Calculated properties

According to HSE06 on r2SCAN geometries, an O atom (bonded to 4 In at 2.12 to 2.25 Å) in non-crystalline In-Zn oxide of metal composition In:Zn = 5:1 (undefected host, quenched structure no. 6) (remark: such values missed their lab check; a learned potential made the glass; the sign means little, as η is near 1) has a NQCC C_Q for ¹⁷O of 1.35 MHz.
According to LAK on r2SCAN geometries, an O atom (bonded to 2 Ga and 1 Zn; 2.45 Å from the defect) at an O vacancy holding two H (charge +2; as one H on metal and a hydroxyl; the missing O was bonded to 2 Ga and 1 Zn; nearest metals Ga at 1.7 Å, Ga at 1.9 Å, Zn at 2.3 Å, Zn at 2.7 Å and Ga at 3.4 Å) in amorphous Ga-Zn oxide (Ga:Zn = 1:1) (remark: such values missed their lab check; a learned potential made the glass) has a NQCC C_Q for ¹⁷O of 4.51 MHz.
According to HSE06 on r2SCAN geometries, an O atom (bonded to 2 In and 1 Zn at 1.88 to 2.09 Å) in non-crystalline In-Zn oxide of metal composition In:Zn = 2:1 (undefected host, quenched structure no. 8) (remark: such values missed their lab check; a learned potential made the glass) has a NQCC C_Q for ¹⁷O of 4.37 MHz.
According to r2SCAN meta-GGA, an O atom (bonded to 2 In and 1 Ga; 3.96 Å from the defect) at interstitial H (charge -1; as a hydroxyl; nearest metals Zn at 2.5 Å, Zn at 2.6 Å, Ga at 2.7 Å, In at 2.9 Å and Zn at 3.0 Å) in amorphous multicomponent oxide with In, Ga and Zn cations in a mole ratio of 1:1:2 (remark: such values missed their lab check; a learned potential made the glass; metals trap two of the electrons, and in HSE06 such forms are almost never as stable as charge +1; includes a lasting rearrangement of the glass) has a NQCC C_Q for ¹⁷O of 4.08 MHz and an EFG tensor asymmetry of 0.68.
At the HSE06 on r2SCAN geometries level, an O atom (bonded to 2 In and 1 Ga at 1.87 to 2.14 Å) (the higher in coupling of 2 such) in amorphous In-Ga oxide (In:Ga = 2:1) (defect-free, quenched sample 8) (remark: such values missed their lab check; a learned potential made the glass) shows a NQCC C_Q for ¹⁷O of 4.10 MHz.
At the LAK on r2SCAN geometries level, an O atom (bonded to 3 In and 1 Ga; 3.28 Å from the defect) at an O vacancy holding one H (charge +1; as H on metal; the missing O was bonded to 3 In and 1 Zn; nearest metals In at 1.8 Å, Zn at 2.0 Å, In at 2.2 Å, Ga at 3.5 Å and Zn at 3.7 Å) in amorphous multicomponent oxide with In, Ga and Zn cations in a mole ratio of 2:1:2 (remark: such values missed their lab check; a learned potential made the glass; includes a lasting rearrangement of the glass; the sign means little, as η is near 1) shows a NQCC C_Q for ¹⁷O of -3.62 MHz.
At the r2SCAN meta-GGA level, an O atom (bonded to 4 Zn; 3.22 Å from the defect) at interstitial H (charge -1; as a hydroxyl; nearest metals Zn at 2.4 Å, Zn at 2.5 Å, Zn at 2.7 Å, Zn at 2.8 Å and In at 2.8 Å) in non-crystalline In-Zn oxide of metal composition In:Zn = 1:5 (remark: such values missed their lab check; a learned potential made the glass; it may ionize in a larger cell; metals trap two of the electrons, and in HSE06 such forms are almost never as stable as charge +1; includes a lasting rearrangement of the glass) shows a NQCC C_Q for ¹⁷O of 2.64 MHz and an EFG tensor asymmetry of 0.73.
At the HSE06 on r2SCAN geometries level, an O atom (bonded to 3 In and 1 Ga; 3.96 Å from the defect) at an O vacancy (charge +2; the missing O was bonded to 3 In and 1 Zn; nearest metals In at 2.3 Å, In at 2.3 Å, Zn at 2.5 Å, In at 2.5 Å and Ga at 3.4 Å) in amorphous multicomponent oxide with In, Ga and Zn cations in a mole ratio of 3:2:1 (remark: such values missed their lab check; a learned potential made the glass; includes a lasting rearrangement of the glass) shows a NQCC C_Q for ¹⁷O of -2.90 MHz.
According to LAK on r2SCAN geometries, an O atom (bonded to 3 In; 2.88 Å from the defect) at interstitial H (charge -1; as H on metal; nearest metals In at 1.8 Å, In at 3.1 Å, In at 3.4 Å, In at 3.5 Å and In at 3.5 Å) in amorphous multicomponent oxide with In, Ga and Zn cations in a mole ratio of 4:1:1 (remark: such values missed their lab check; a learned potential made the glass; usually not the lowest form at this charge) has a NQCC C_Q for ¹⁷O of 4.76 MHz.
At the HSE06 on r2SCAN geometries level, an O atom (bonded to 2 In, 1 Ga and 1 Zn; to 2 In and 1 Zn without the defect; 2.82 Å from the defect) at interstitial H (charge -1; as a hydroxyl; nearest metals Zn at 2.3 Å, In at 2.5 Å, Zn at 2.6 Å, In at 2.8 Å and In at 2.8 Å) in amorphous multicomponent oxide with In, Ga and Zn cations in a mole ratio of 2:1:3 (remark: such values missed their lab check; a learned potential made the glass; it may ionize in a larger cell; metals trap two of the electrons, and in HSE06 such forms are almost never as stable as charge +1) shows a NQCC C_Q for ¹⁷O of -2.45 MHz.
At the r2SCAN meta-GGA level, an O atom (bonded to 3 Ga; 2.79 Å from the defect) at an O vacancy holding two H (charge +2; as one H on metal and a hydroxyl; the missing O was bonded to 3 Ga; nearest metals Ga at 1.8 Å, Ga at 2.1 Å, Ga at 2.1 Å, Ga at 3.1 Å and Ga at 3.6 Å) in non-crystalline In-Ga oxide of metal composition In:Ga = 1:5 (remark: such values missed their lab check; a learned potential made the glass) shows a NQCC C_Q for ¹⁷O of 4.23 MHz and an EFG tensor asymmetry of 0.39.
According to LAK on r2SCAN geometries, an O atom (bonded to 1 In and 2 Ga; 2.92 Å from the defect) at an O vacancy holding one H (charge -1; as H on metal; the missing O was bonded to 2 In and 2 Zn; nearest metals In at 1.7 Å, In at 2.1 Å, Zn at 2.3 Å, Zn at 2.3 Å and In at 3.2 Å) in amorphous multicomponent oxide with In, Ga and Zn cations in a mole ratio of 4:2:3 (remark: such values missed their lab check; a learned potential made the glass; metals trap two of the electrons, and in HSE06 such forms are almost never as stable as charge +1) has a NQCC C_Q for ¹⁷O of 5.12 MHz.
According to r2SCAN meta-GGA, an O atom (bonded to 1 In, 2 Ga and 1 Zn; 2.51 Å from the defect) at an O vacancy (charge +2; the missing O was bonded to 2 In and 2 Ga; nearest metals In at 2.2 Å, Ga at 2.3 Å, Ga at 2.4 Å, In at 2.7 Å and Ga at 3.3 Å) in InGaZnO4 with an amorphous structure (remark: such values missed their lab check; a learned potential made the glass) has a NQCC C_Q for ¹⁷O of -3.57 MHz and an EFG tensor asymmetry of 0.76.
At the r2SCAN meta-GGA level, an O atom (bonded to 4 In; 3.77 Å from the defect) at an O vacancy holding two H (charge +2; as one H on metal and a hydroxyl; the missing O was bonded to 4 In; nearest metals In at 2.1 Å, In at 2.1 Å, In at 2.4 Å, In at 2.6 Å and In at 3.5 Å) in amorphous In2O3 (remark: such values missed their lab check; a learned potential made the glass) shows a NQCC C_Q for ¹⁷O of 5.19 MHz and an EFG tensor asymmetry of 0.62.
According to r2SCAN meta-GGA, an O atom (bonded to 1 In and 2 Ga at 1.85 to 2.11 Å) (the lower in coupling of 2 such) in amorphous multicomponent oxide with In, Ga and Zn cations in a mole ratio of 1:4:1 (undefected host, quenched structure no. 7) (remark: such values missed their lab check; a learned potential made the glass) has a NQCC C_Q for ¹⁷O of 5.15 MHz and an EFG tensor asymmetry of 0.65.
At the HSE06 on r2SCAN geometries level, an O atom (bonded to 1 In and 2 Zn; to 2 In and 2 Zn without the defect; 2.23 Å from the defect) at an O vacancy (charge 0; the missing O was bonded to 2 In and 2 Zn; nearest metals Zn at 2.1 Å, Zn at 2.2 Å, In at 2.3 Å, In at 2.6 Å and Zn at 3.3 Å) in non-crystalline In-Zn oxide of metal composition In:Zn = 1:2 (remark: such values missed their lab check; a learned potential made the glass) shows a NQCC C_Q for ¹⁷O of -4.53 MHz.
According to LAK on r2SCAN geometries, an O atom (bonded to 1 In and 2 Ga; 2.94 Å from the defect) at an O vacancy holding one H (charge +1; as H on metal; the missing O was bonded to 2 In, 1 Ga and 1 Zn; nearest metals Ga at 1.8 Å, Zn at 2.3 Å, In at 2.6 Å, In at 2.9 Å and In at 3.1 Å) in amorphous multicomponent oxide with In, Ga and Zn cations in a mole ratio of 3:1:1 (remark: such values missed their lab check; a learned potential made the glass) has a NQCC C_Q for ¹⁷O of 4.82 MHz.
At the HSE06 on r2SCAN geometries level, an O atom (bonded to 2 In and 1 Zn at 1.96 to 2.10 Å) in amorphous In-Ga-Zn oxide (In:Ga:Zn = 2:1:1) (defect-free, quenched sample 8) (remark: such values missed their lab check; a learned potential made the glass) shows a NQCC C_Q for ¹⁷O of 6.03 MHz.
According to LAK on r2SCAN geometries, an O atom (bonded to 2 In and 1 Ga; 3.94 Å from the defect) at interstitial H (charge -1; as H on metal; nearest metals In at 1.9 Å, In at 2.0 Å, Ga at 3.2 Å, Ga at 3.2 Å and In at 3.5 Å) in amorphous In-Ga oxide (In:Ga = 1:2) (remark: such values missed their lab check; a learned potential made the glass; usually not the lowest form at this charge; includes a lasting rearrangement of the glass) has a NQCC C_Q for ¹⁷O of 5.24 MHz.
According to HSE06 on r2SCAN geometries, an O atom (neighbours Ga at 1.91 Å (which has 5 O), Ga at 1.97 Å (5 O), Ga at 1.97 Å (6 O); 2.43 Å from the defect) at interstitial H (charge -1; as H on metal; nearest metals Zn at 1.6 Å, Ga at 1.8 Å, Ga at 2.6 Å, Ga at 3.2 Å and In at 3.2 Å) in amorphous multicomponent oxide with In, Ga and Zn cations in a mole ratio of 1:2:1 (remark: such values missed their lab check; a learned potential made the glass; usually not the lowest form at this charge; includes a lasting rearrangement of the glass) has a NQCC C_Q for ¹⁷O of 4.64 MHz and an EFG tensor asymmetry of 0.26.
At the HSE06 on r2SCAN geometries level, an O atom (bonded to 3 Zn; to 4 Zn without the defect; 3.25 Å from the defect) at interstitial H (charge +1; as a hydroxyl; nearest metals Zn at 2.4 Å, Ga at 2.5 Å, Zn at 2.6 Å, Zn at 2.6 Å and Zn at 2.8 Å) in non-crystalline Ga-Zn oxide of metal composition Ga:Zn = 1:5 (remark: such values missed their lab check; a learned potential made the glass; includes a lasting rearrangement of the glass) shows a NQCC C_Q for ¹⁷O of 4.30 MHz.
At the HSE06 on r2SCAN geometries level, an O atom (bonded to 3 In and 1 Ga; to 2 In and 1 Ga without the defect; 3.79 Å from the defect) at an O vacancy holding one H (charge +1; as H on metal; the missing O was bonded to 3 In and 1 Ga; nearest metals In at 2.1 Å, Ga at 2.2 Å, In at 2.2 Å, In at 2.5 Å and In at 3.4 Å) in non-crystalline In-Ga oxide of metal composition In:Ga = 3:1 (remark: such values missed their lab check; a learned potential made the glass; the sign means little, as η is near 1) shows a NQCC C_Q for ¹⁷O of -3.52 MHz.
At the HSE06 on r2SCAN geometries level, an O atom (bonded to 3 In; 2.70 Å from the defect) (the lower in coupling of 2 such) at an O vacancy with one H 2.1 Å away (charge -1; as H on metal; the missing O was bonded to 3 In and 1 Zn; the metals nearest to the vacant site are In at 1.6 Å, In at 1.8 Å, Zn at 2.4 Å, In at 2.8 Å and In at 3.5 Å) in amorphous multicomponent oxide with In, Ga and Zn cations in a mole ratio of 10:1:1 (remark: such values missed their lab check; a learned potential made the glass; it may ionize in a larger cell; metals trap two of the electrons, and in HSE06 such forms are almost never as stable as charge +1) shows a NQCC C_Q for ¹⁷O of 5.32 MHz.
According to LAK on r2SCAN geometries, an O atom (bonded to 1 Ga and 2 Zn; to 2 Ga and 2 Zn without the defect; 2.59 Å from the defect) at an O vacancy with one H 3.9 Å away (charge -1; as H on metal; the missing O was bonded to 2 Ga and 2 Zn; the metals nearest to the vacant site are Ga at 1.4 Å, Ga at 1.7 Å, Ga at 2.1 Å, Ga at 3.0 Å and Ga at 3.6 Å) in amorphous Ga-Zn oxide (Ga:Zn = 5:1) (remark: such values missed their lab check; a learned potential made the glass; metals trap two of the electrons) has a NQCC C_Q for ¹⁷O of 4.77 MHz.